Calculated properties

According to r²SCAN, the (0001) surface of ScRuGe in P-62m has a surface energy γ of 2.0 J m-2.
At the HSE06 level, Ba5Nb4O15 in P-3m1 shows a computed band gap of 4.1 eV. Experiment gives it a band gap of 3.85 eV (layered perovskite).
According to r²SCAN, the TiV2C2(103) surface in Immm, #71 has a surface energy γ of 2.3 J m-2.
At the r2SCAN+rVV10 level, the (100) surface of Ga2PbTe in I-42d shows an E_vac − E_F of 4.2 eV.
At the a thermal average over PBEsol's bands (fitted to HSE06's, with spin-orbit coupling) level, stibnite antimony trisulfide in Pnma, #62 shows a m*_h,cond (HSE06 bands) of 0.747 m_e.
According to r²SCAN, TlP in F-43m (remark: without scattering by electrons; metallic, and in good metals electrons carry most of the heat; the lattice part leaves out scattering by electrons, so may be too high) has a κ_lat along the a axis at 300 K from the phonon Boltzmann equation in r2SCAN of 21.59 W/m·K, a lattice contribution to the thermal conductivity along b at 300 K (Boltzmann transport, r2SCAN meta-GGA) of 21.59 W/m·K, a phonon thermal conductivity along the c axis at 300 K from r2SCAN Boltzmann transport calculations of 21.59 W/m·K, a direction-averaged phonon thermal conductivity of the isotopically pure crystal at 300 K from the Boltzmann transport equation with r2SCAN of 21.78 W/m·K and a largest principal value of the r2SCAN BTE lattice thermal conductivity tensor at 300 K of 21.59 W/m·K.
At the r2SCAN+rVV10 level, P2Se5 in P21/c shows a net magnetic moment μ of 0.0 μB per atom.
At the r²SCAN level, the Sr2Sn3O8(100) surface in C2/m, #12 shows a surface energy γ of 0.8 J m-2.
According to LDA, Ti6IrGa in Pm-3, #200 has a modulus of rigidity of 31 GPa and a modulus of elasticity of 86 GPa.
At the a calculation of effective masses (r2SCAN on HSE06's structure, without spin-orbit coupling) level, rutile germanium dioxide shows a vertical energy spacing from the valence band edge to the next band below of 0.82 eV.
According to PBEsol, with independent particles, La3Mg2Ga9 in Immm (gap: HSE06, wavelength: 248, period: 100, width: 30, height: 150) has a film refractive index at 248 nm of 1.16 and an extinction coefficient k of the film at 248 nm of 2.76.
According to r²SCAN, Ti2ZnIn in P4/mmm, #123 has a maximum magnetic moment on an individual atom of 0.99 μB, a net magnetization of 0.00 T, an absolute spin polarisation at the Fermi level of 0.00 % and a FM stabilisation energy against the most favourable competing order of -36 meV per magnetic atom.